Formula & System & Theory & Remark & Log10 of the rate of crossing the barrier in s⁻¹ (from the gas at 1 Torr, per free site, 25 °C) & Log10 of the rate of crossing the barrier in s⁻¹ (from the gas at 1 Torr, per free site, 250 °C) & Log10 of the rate of crossing the barrier in s⁻¹ (from the gas at 1 Torr, per free site, 600 °C) & Log10 of the rate constant of crossing the barrier in s⁻¹ (from the adsorbed state, 25 °C) & Log10 of the rate constant of crossing the barrier in s⁻¹ (from the adsorbed state, 250 °C) & Log10 of the rate constant of crossing the barrier in s⁻¹ (from the adsorbed state, 600 °C) \\
\hline
bare α-quartz SiO2(0001), closed by siloxane bridges & etch step (*O)SiF3 + Cl2(g) → *OCl + SiClF3(g) (Cl2 breaking the last Si-O back bond; once the site has reacted with 3 HF), 1.44 nm² cell & transition-state theory on HSE06-D3(BJ)//r2SCAN+rVV10 & r2SCAN+rVV10 missed its lab check on barriers; a lower path may exist & -46.2 & -25.5 & -14.4 & -40.3 & -18.3 & -6.5 \\